First-principles data

With DFT (PBEsol), we obtain for chalcopyrite cadmium silicon phosphide an energy of formation of -0.2 eV per atom. In experiments on it, the formation enthalpy is -108.8 kJ/mol, or -0.2819 eV/atom.